Simulation summary

Crystal; Space group; System; Method; Remark; Largest displacement of a host atom [Å]
Rh4Sn3Sb (rhodium tin antimonide); Pm; neutral interstitial tin (Sn_{i}), simulation box of 32 atoms; r2SCAN; -; 2.345
Ba2Au3Sn4As (barium gold tin arsenide); P-4m2; neutral interstitial gold (Au_{i}), simulation box of 30 atoms; r2SCAN; doubtful: a label or description may not fit the structure that was computed; 2.711
Ga6P2AsSb3; P1; neutral interstitial gallium (Ga_{i}), simulation box of 24 atoms; r2SCAN; -; 0.174
HfTa4VC4 (hafnium tantalum vanadium carbide); P2/m; neutral interstitial carbon (C_{i}), simulation box of 30 atoms; r2SCAN; -; 0.127
ordered Cd0.6Zn0.4S; Imm2; neutral interstitial cadmium (Cd_{i}), simulation box of 30 atoms; r2SCAN; -; 0.275
Y-Co-Ga compound Y2Co2Ga; P4/mbm; neutral interstitial cobalt (Co_{i}), simulation box of 30 atoms; r2SCAN; doubtful: the result may have an error that comes from the set-up or the analysis; 1.901
MnSe (manganese selenide); I-4m2; neutral interstitial selenium (Se_{i}), simulation box of 32 atoms; PBEsol; -; 0.499
LaTiO3; R-3c; neutral O interstitial, 30-atom cell; PBEsol; -; 0.798
Li2TlMnBr6 (lithium thallium manganese bromide); P-1; neutral interstitial lithium (Li_{i}), simulation box of 30 atoms; r2SCAN; -; 0.711
GaGeSe; R-3m; neutral interstitial germanium (Ge_{i}), simulation box of 24 atoms; r2SCAN+D3(BJ); -; 0.102
ordered ZnSe0.25Te0.75; P-43m; neutral interstitial tellurium (Te_{i}), simulation box of 32 atoms; r2SCAN; -; 1.377
MgAuSe2O6; P-1; neutral O interstitial, 30-atom cell; r2SCAN; -; 0.612
Ba2ScP2 (barium scandium phosphide); C2/c; neutral nitrogen in an interstitial position (N_{i}), simulation box of 30 atoms; r2SCAN; -; 0.375
Zr4NbN5 (zirconium niobium nitride); R-3m; neutral carbon in an interstitial position (C_{i}), simulation box of 30 atoms; r2SCAN; -; 0.598
Si3CSn2; Cm; neutral vacancy on the carbon sublattice (V_{C}), simulation box of 36 atoms; r2SCAN; -; 0.899
Mg2TiSiN4; Pmn2_1; neutral copper in an interstitial position (Cu_{i}), simulation box of 32 atoms; r2SCAN; -; 0.201